Calculated properties

[r2SCAN+rVV10] La4BiNSe2 [No. 63]: total DOS at the Fermi energy calculated with SOC = 0.56 per eV per atom
[r2SCAN] Hf4InC2S [No. 187]: ħω_p = 3.18 eV, root mean square (RMS) electron velocity on the Fermi surface = 6.10 ×10⁵ m/s, λ × ρ_0 = 29.9 ×10⁻¹⁶ Ω m², minimum unscreened plasma frequency = 1.93 eV, Drude plasma energy (maximum over directions) = 3.65 eV, resistivity scaling figure of merit ρλ for the best axis = 23.0 ×10⁻¹⁶ Ω m²
[r2SCAN] TaVP [No. 62]: absolute value of eQV_zz/h at the vanadium nucleus = 2.68 MHz, maximum vanadium nuclear quadrupole resonance (NQR) frequency = 0.560 MHz, V_zz at the P nucleus = 2.56 ×10²¹ V/m², electric field gradient asymmetry η at the phosphorus nucleus = 0.36
[r2SCAN] NiTi6N3 [No. 11]: ρλ product along the least favorable axis = 42.8 ×10⁻¹⁶ Ω m²
[r2SCAN] VMo2Cr3 [No. 65]: absorption cross section per unit volume of a small sphere in water from 400 to 700 nm = 7.4 μm²/μm³, absorption cross section per unit volume of a small sphere in water from 700 to 1350 nm = 3.7 μm²/μm³
[r2SCAN] La8Zn2Si [C2/m]: electron occupation of the 3p subshell per silicon atom = 2.8, normalized first moment of the occupied Si 3p projected density of states about E_F = -2.10 eV
[r2SCAN] Ba2Pd4InSn [No. 164]: first-neighbor distance r(Pd–In) = 2.72 angstrom, first-neighbor distance r(Pd–Sn) = 2.73 angstrom, first-neighbor distance r(Ba–Pd) = 3.21 angstrom
[r2SCAN] TlCoZrS3 [P21/m]: Weiss temperature = -331 K